pristine Ru(0001) compared to a-SiO2 with a surface OH density of 4.1 per nm², initial uptake of (tert-butylimido)tris(dimethylamido)tantalum after the inhibitor aniline (100 Pa; a layer with a one-molecule gap in each cell wherever it stays), precursor pressure of 10 Pa | transition-state theory on rev-vdW-DF2//r2SCAN+rVV10 (no better than guessing on published processes) (remark: this method missed its lab check on sticking probabilities; first steps on ideal surfaces, not a film's selectivity; one patch of a glass that a learned potential made; the slab has a lower form; this approach missed its lab check on selectivity; uptake on Ru(0001) may be too high) | log10 of the uptake rate on Ru(0001) over that on SiO2 (150 °C): 0.0